SCAN gives 3C-SiC (F-43m) (remark: doubtful: it includes the strain energy of another functional's geometry) an energy relative to the P3m1 structure of 1.09 meV/atom.